Computed values

a-SiO$_2$-coated MoS$_2$ monolayer, Si atom (bonded to 3 O at 1.62 to 1.66 Å and 1 Si at 2.35 Å; 1.6 Å from the defect's centre; 3.1 Å into the amorphous SiO2 from the interface) at an O vacancy (charge 0; 1.8 Å into the amorphous SiO2 from the interface) in a stack | PBEsol ΔSCF on HSE06+D3(BJ) geometries (remark: atoms' shifts narrowly missed their lab check; one small model of the interface; the frozen core made Si's shifts 12% too large in test molecules) | Si 2p core-level shift relative to the same atom in the defect-free structure: -0.76 eV | initial-state Si 2p binding energy shift relative to the same atom in the defect-free structure: -0.32 eV | final-state component of the Si 2p CLS vs. the same atom in the defect-free cell: -0.44 eV
reaction 2 Co(s) + SiH4(g) → Co2Si(s) + 2 H2(g) | r2SCAN+rVV10//rev-vdW-DF2 (remark: not checked against measurements) | electronic energy change of the reaction, ΔE: -1.23 eV | ΔG at 200 °C with each gas at 1 bar: -1.73 eV | ΔG at 300 °C with each gas at 1 bar: -1.82 eV | ΔG at 400 °C with each gas at 1 bar: -1.91 eV
isolated Y adatom on Au(100) | transition-state theory on PBEsol with r2SCAN+rVV10's prefactor (remark: the same calculation in r2SCAN+rVV10 missed its lab check on barriers; the adatom is metastable, as it's lower once it enters or rearranges the surface; the prefactor is assumed, and may be tenfold off; only a scale, as the barrier is under 3 kT) | exchange frequency per pathway with a surface atom at 400 °C: 1.6e+11 s⁻¹
amorphous In-Ga-Zn oxide (In:Ga:Zn = 1:4:1), Ga atom (bonded to 4 O at 1.81 to 1.89 Å), defect-free, quenched sample 6 | DFT (r2SCAN) (remark: such values missed their lab check; a learned potential made the glass) | NQCC C_Q for Ga-71: -11.3 MHz | electric field gradient asymmetry parameter: 0.70
amorphous ternary oxide containing indium and zinc in a mole ratio of 1 to 2, 12 non-hydroxyl O atoms (those within 4 Å of the defect) at interstitial H (charge -1; as a hydroxyl; nearest metals Zn at 2.7 Å, In at 2.7 Å, Zn at 2.8 Å, Zn at 3.1 Å and Zn at 3.1 Å) | DFT (r2SCAN) (remark: not checked against measurements; a learned potential made the glass; it may ionize in a larger cell; metals trap two of the electrons, and in HSE06 such forms are almost never as stable as charge +1; includes a lasting rearrangement of the glass; without the cell's charged background, about 0.2 eV higher per unit of positive charge) | average initial-state O 1s core-level binding energy shift relative to the same atoms in the defect-free structure: -0.12 eV
α-In$_2$Se$_3$-type GaInSe$_2$Te monolayer, atomic planes Se/Ga/Te/In/Se from bottom to top, polar form = fourfold metal below, reversed form = fourfold metal above, evaluated at the polar form's lattice | r2SCAN+rVV10 (remark: not checked against measurements) | electrostatic potential difference (top vacuum minus bottom vacuum): 1.022 V
clean Pt(111), C atom (in C11H10Co2O5; bonded to H, C and Co, and to Pt of the surface) of the adsorbed product of the step CCTBA → CO* + C11H10Co2O5* (CCTBA dissociates at its Co-C bond), adsorbate coverage of 0.94 per nm² | r2SCAN+rVV10 (remark: the program warned about the relaxation's electronic state; the product may have lower forms) | C-H bond distance: 1.09 Å | C–C bond length: 1.37 Å | C-Co bond distance: 1.96 Å | r(C_ads–Pt_surf): 2.07 Å | perpendicular height above the outermost heavy atom of the adsorbate-free substrate: 2.2 Å
amorphous Ga-Zn oxide (Ga:Zn = 1:1), Zn atom (neighbours O at 1.88, 1.98 and 2.27 Å; nearest metal Zn at 2.66 Å; 2.97 Å from the defect) with the most spin in its sphere at an O vacancy holding one H (charge 0; as H on metal; the missing O was bonded to 1 Ga and 3 Zn; nearest metals Zn at 1.9 Å, Zn at 2.1 Å, Ga at 2.1 Å, Zn at 3.0 Å and Ga at 3.3 Å) | LAK on r2SCAN geometries (remark: not checked against measurements; a learned potential made the glass; the structure isn't a minimum in HSE06; it may ionize in a larger cell; the isotropic part lacks core polarization; this form is never the stable one in HSE06) | zinc-67 isotropic hyperfine constant: 619 MHz | ⁶⁷Zn hyperfine principal value (smallest in magnitude): 609 MHz | ⁶⁷Zn HFC tensor principal value of intermediate magnitude: 610 MHz | ⁶⁷Zn hyperfine principal value (largest in magnitude): 636 MHz
gaseous WI6, name: tungsten hexaiodide | B2GP-PLYP-D3(BJ)//ωB97X-D3(BJ) (remark: not checked against measurements; the neutral has a lower form; this method's vertical and adiabatic electronic energies are in an impossible order, so at least one is poor) | EA_adiab: 3.78 eV
silyl-transfer reaction YCl$_3$ + SiHCl$_3$ → Y(SiCl$_3$)Cl$_2$ + HCl in the gas phase | ωB97M-V//ωB97X-D3(BJ) (remark: not checked against measurements; a species has a lower isomer; an atom bridges the metal and another atom in the product) | ΔH$_r$(T = 298 K): 148.0 kJ/mol | Δ$_r$G(100 °C, 1 bar): 151.1 kJ/mol | Δ$_r$G(200 °C, 1 bar): 152.6 kJ/mol | Δ$_r$G(300 °C, 1 bar): 154.1 kJ/mol | Δ$_r$G(400 °C, 1 bar): 155.5 kJ/mol
pair of neutral Re and Tl atoms in vacuum, zero of energy at infinitely separated atoms, lowest electronic state obtained | scalar-relativistic PBE0 (remark: not checked against measurements; lacks spin-orbit coupling, which matters here) | pair interaction energy at an interatomic distance of 1.2 Å: 143.1 eV | pair interaction energy at an interatomic distance of 1.3 Å: 94.72 eV | pair interaction energy at an interatomic distance of 1.4 Å: 63.45 eV | pair interaction energy at an interatomic distance of 1.5 Å: 42.33 eV | pair interaction energy at an interatomic distance of 1.6 Å: 28.16 eV | pair interaction energy at an interatomic distance of 1.8 Å: 11.84 eV
gas-phase dissociative electron attachment e⁻ + MgCp(OtBu) → MgCp⁻ + OtBu | r2SCAN-D4//ωB97X-D3(BJ) (remark: not checked against measurements) | thermodynamic threshold (T = 0 K): 3.18 eV
amorphous phase of Zn$_2$SiO$_4$, reaction Zn-O + HCl → Zn-Cl + H-O of one molecule with one Zn-O bond, at one representative 1.87 Å Zn–O bond, attacked Zn coordinated by 4 O, leaving O by 1 Si and 2 Zn at 111° and 127° to that bond | PBE0-D3(BJ) on r2SCAN+rVV10 geometries (remark: a learned potential made the glass; the molecule falls apart with no barrier; the attacked bond doesn't fully break) | theoretical HOMO–LUMO gap of the product cell at Γ: 4.70 eV
ZrC [Fm-3m, No. 225], vacancy-mediated Ir diffusion, Zr-site substitutional–vacancy pair, vacancy also on the Zr site | optB86b-vdW on r2SCAN geometries (remark: not checked against measurements) | binding energy of the solute–vacancy pair (positive values mean binding): 2.26 eV
Rh(acac)3* -> Rh(CH$_3$C(O)CHC(CH$_2$)O)(acac)2* + H* on Rh(211), B precoverage 11.2 per nm², 1.78 nm² cell, acac: acetylacetonate | rev-vdW-DF2 (remark: this method missed its lab check on clean surfaces' barriers) | transition-state energy referenced to the vapour-phase reactant: -1.84 eV | ΔΔE_TS (covered − clean, each vs. gas phase): 0.57 eV
the fourth transition state in the aqueous cleavage of the Si-N bond of Si(NH2)(OH)2-N(SiH3)2 (a cluster model of silicon nitride) by H2F3⁻, 3 further explicit waters, etchant at 1 mol/L, associative path; at this point: Si-N breaks | ωB97M-V/SMD//B3LYP-D4 | Wiberg bond order between the central Si and the leaving N: 0.18 | IAO charge on the central Si atom: 1.90 e | IAO charge on the leaving N: -1.14 e
missing oxygen atom near the interface of o-HfO$_2$(100) on a-SiO$_2$, interface 1, depth 0.6 Å into a-SiO$_2$, CN(Hf) = 1, CN(Si) = 1 | DFT (r2SCAN) (remark: one site in one model; a metastable level in HSE06; the same calculation in HSE06 missed its lab check) | defect charge transition energy (+2/+1) above the valence band edge of orthorhombic HfO$_2$: 3.28 eV | defect charge transition energy (+1/0) above the valence band edge of orthorhombic HfO$_2$: 2.05 eV | defect charge transition energy (0/-1) above the valence band edge of orthorhombic HfO$_2$: 4.79 eV
elementary step HfH(NH)F* → HfH(NH)* + F* at the Hf/N-terminated (100) surface of HfN | rev-vdW-DF2 (remark: this method missed its lab check) | transition-state energy relative to the adsorbed reactant: 1.29 eV
bare, distorted (100) surface of cubic TaN, O atom (bonded to C and Si, and to Ta of the surface) of intact adsorbed SiMe3(OMe), adsorbate coverage of 0.65 per nm² | r2SCAN ΔSCF on r2SCAN+rVV10 geometries (remark: not checked against measurements; the thin slab distorts; the surface is metastable, as it has a lower form; the slab is probably too thin, so it may be 0.4 eV off; at best metastable, as a reacted form is lower; the hole is probably overscreened in this small cell) | core-level O 1s binding-energy shift (relative to O bonded to C and Si in gaseous SiMe3(OMe), after adding the adsorbate-free surface's work function): -0.10 eV | final-state (screening) part of the O 1s shift (relative to O bonded to C and Si in gaseous SiMe3(OMe), after adding the adsorbate-free surface's work function): -2.34 eV
ZrN [Fm-3m, No. 225], relaxed [111] tensile loading at a fixed hydrostatic pressure of 4 GPa, with the pressurized crystal as the stress and strain reference | DFT (r2SCAN) (remark: past the first instability in r2SCAN) | deformation enthalpy at 37.5% elongation: 1444.1 meV atom⁻¹ | deformation enthalpy at 40% elongation: 1609.4 meV atom⁻¹ | deformation enthalpy at 42.5% elongation: 1776.5 meV atom⁻¹ | deformation enthalpy at 45% elongation: 1943.3 meV atom⁻¹ | deformation enthalpy at 47.5% elongation: 2107.0 meV atom⁻¹
β-Ga2O3 [C2/m], vacancy of O next to a vacancy of O, charge +1, spin 1/2, on the O site with 3 Ga at a mean 1.91 Å and the O site with 3 Ga at a mean 1.87 Å, about C1 symmetry, nucleus: Ga with 5 O at 1.90 to 2.03 Å, 3.57 Å from the atom with the most spin | DD-PBE0 on HSE06 geometries (remark: this charge is never the stable one; the isotropic part lacks core polarization) | ⁶⁹Ga isotropic hyperfine coupling: 178 MHz | Ga-69 dipolar hyperfine constant A$_{dip}$ (A∥ = A$_{iso}$ + 2A_dip): 11.4 MHz
a-InGaZnO (In:Ga:Zn = 2:1:1), O atom (bonded to 2 Ga and 2 Zn; 2.30 Å from the defect) at an O vacancy with one H 2.9 Å away (charge -1; as H on metal; the missing O was bonded to 2 In, 1 Ga and 1 Zn; the metals nearest to the vacant site are Ga at 1.6 Å, In at 1.9 Å, Zn at 2.3 Å, In at 2.3 Å and Zn at 3.0 Å) | DFT (r2SCAN) (remark: not checked against measurements; a learned potential made the glass; it may ionize in a larger cell; metals trap two of the electrons, and in HSE06 such forms are almost never as stable as charge +1; without the cell's charged background, about 0.2 eV higher per unit of positive charge; with the core hole its sign may differ) | O 1s XPS binding energy shift (initial-state approximation) referenced to the mean of all O sites in the defect-free film: 0.50 eV | ΔE$_B$(O 1s, initial state) with respect to the same site in the defect-free cell: 0.12 eV
α-cristobalite SiO$_2$(101) surface with 4.9 single silanol groups/nm², reaction Si-O-H* + SiCl4 → Si-O-SiCl3* + HCl (next cycle's ligand exchange; following O-H* + SiCl4 → O-SiCl3* + HCl and then O-SiCl3* + H2O → O-SiCl2(OH)* + HCl and then O-SiCl2(OH)* + H2O → O-SiCl(OH)2* + HCl and then O-SiCl(OH)2* + H2O → O-Si(OH)3* + HCl; the grafted Si is bonded to one O of the surface), periodic cell with a 1.63 nm² cross section | transition-state theory on RPBE//r2SCAN+rVV10 (remark: r2SCAN+rVV10 missed its lab check on barriers; a higher saddle may lie on the way) | common logarithm of the reaction rate in s⁻¹ per open site under 1 Torr of reactant gas at 100 °C: -15.9 | common logarithm of the reaction rate in s⁻¹ per open site under 1 Torr of reactant gas at 200 °C: -12.4 | common logarithm of the reaction rate in s⁻¹ per open site under 1 Torr of reactant gas at 300 °C: -10.0 | common logarithm of the reaction rate in s⁻¹ per open site under 1 Torr of reactant gas at 400 °C: -8.4
alpha-Al$_2$O$_3$ [R-3c, No. 167], nearest-neighbor $\mathrm{C_{O}}$–$\mathrm{F_{O}}$ pair, charge +1, spin 1, about C1 symmetry, nucleus: F with 2 Al at 1.87 to 1.97 Å, part of the defect, 2.74 Å from the atom with the most spin | PBEsol on HSE06 geometries (remark: the ground state is unsure) | atomic spin population (Voronoi partitioning): 0.003 electrons